Calculated properties

a-SiO₂ surface at a coverage of 4.1 OH/nm², band of the rock of CH3 bonded to Si (mixed with the symmetric Si-O stretch of O bonded to two Si; the highest in wavenumber of 3 such; 2 modes per cell) at the reacting site after the step O-H* + O-SiMe2(NMe2)* → (O)2SiMe2* + HNMe2 (earlier: SiMe2(NMe2)2 binds at O-H and loses NMe2 as HNMe2), computational cell 1.5 nm² in area | r²SCAN+rVV10 (remark: one small patch, and a learned potential made the glass; the product may have lower forms) | proportion of the band due to the named motion 52 %